DFT results

Crystal & Symmetry & Case & Method & Remark & Formation energy relative to that of interstitial N next to a vacancy of Al, vacancy on the 1a Al site [eV] \\
\hline
Pd₂Al₃ & P-3m1 & N at a vacancy of Pd near Pd on Al's site, replacing one 1a Al atom & RPBE & not checked against measurements; probably only metastable against splitting into two defects & -0.19 \\